r²SCAN run on amorphous InGaZnO4 with a low mass density of 5.53 g cm⁻³, In atom (bonded to 6 O at 2.08 to 2.60 Å), defect-free, melt-quenched sample 3 (remark: such values missed their lab check, which had only other elements; a learned potential made the glass) finished: ¹¹⁵In quadrupole coupling C_Q (eQV_zz/h) = 144 MHz, quadrupolar asymmetry parameter η_Q = 0.81